Simulation summary

formula  symmetry  case  method  result
LaPaN₂Se  Amm2  temperature: 300  Boltzmann equation in r²SCAN+rVV10  mean lattice thermal conductivity at 300 K by the Boltzmann equation in r2SCAN 11.30 W/(m K)
Sm₂O₂Se  P3̄m1  temperature: 300  Boltzmann equation in r²SCAN  mean lattice thermal conductivity at 300 K by the Boltzmann equation in r2SCAN 13.49 W/(m K); lattice thermal conductivity in r2SCAN at 300 K in the worst direction 9.80 W/(m K); ratio of the lattice thermal conductivity in r2SCAN at 300 K in the best direction to that in the worst 1.6; mean width of the phonons, as a share of their frequency, in r2SCAN at 300 K 1.2 %; share of the lattice thermal conductivity that is tunnelling between modes at 300 K by the Boltzmann equation in r2SCAN 1 %
Sr₃Co(CN)₃  P6₃/m  temperature: 300  Boltzmann equation in r²SCAN  mean lattice thermal conductivity at 300 K by the Boltzmann equation in r2SCAN 2.29 W/(m K)
TaOI2  C2/m  temperature: 300  Boltzmann equation in r²SCAN+rVV10  mean lattice thermal conductivity at 300 K by the Boltzmann equation in r2SCAN 12.41 W/(m K)
PdPt₂S₆  P3m1  temperature: 300  Boltzmann equation in r²SCAN+rVV10  mean lattice thermal conductivity at 300 K by the Boltzmann equation in r2SCAN 77.14 W/(m K)
BaIn4P4  P-3m1  temperature: 300  Boltzmann equation in r²SCAN  mean lattice thermal conductivity at 300 K by the Boltzmann equation in r2SCAN 9.91 W/(m K); share of the lattice thermal conductivity that is tunnelling between modes at 300 K by the Boltzmann equation in r2SCAN 1 %
lead tellurite  P4₁  temperature: 300  Boltzmann equation in r²SCAN  mean lattice thermal conductivity at 300 K by the Boltzmann equation in r2SCAN 0.69 W/(m K)
K₂TaNbO₆  R3m  temperature: 300, grain: 20  Boltzmann equation in r²SCAN  mean lattice thermal conductivity at 300 K by the Boltzmann equation in r2SCAN 8.37 W/(m K); lattice thermal conductivity in its worst direction at 300 K by the Boltzmann equation in r2SCAN 8.18 W/(m K); ratio of the best direction's lattice thermal conductivity to the worst's at 300 K by the Boltzmann equation in r2SCAN 1.03; mean width of the phonons, as a share of their frequency, at 300 K by the Boltzmann equation in r2SCAN 1.7 %; share of the lattice thermal conductivity that is tunnelling between modes at 300 K by the Boltzmann equation in r2SCAN 6 %; lattice thermal conductivity in r2SCAN at 300 K in grains of 20 nm 4.9 W/(m K)
alpha-zirconium diiodide  P2₁/m  -  Boltzmann equation in r²SCAN+rVV10  mean lattice thermal conductivity at 300 K by the Boltzmann equation in r2SCAN 4.63 W/(m K)
PbHo2S4  Pnma  temperature: 300  Boltzmann equation in r²SCAN+rVV10  mean lattice thermal conductivity at 300 K by the Boltzmann equation in r2SCAN 0.65 W/(m K); lattice thermal conductivity in its worst direction at 300 K by the Boltzmann equation in r2SCAN 0.42 W/(m K); ratio of the best direction's lattice thermal conductivity to the worst's at 300 K by the Boltzmann equation in r2SCAN 2.60; mean width of the phonons, as a share of their frequency, in r2SCAN with dispersion forces at 300 K 7.0 %; share of the lattice thermal conductivity that is tunnelling between modes in r2SCAN with dispersion forces at 300 K 32 %